First-principles data

Q: What does r2SCAN energies of spin-polarised determinants give for NV⁻ in 3C-SiC with side Sn and back Ge at (+0.9, +2, −1.6)% strain?
A: The triplet-to-singlet excitation energy is 0.12 eV.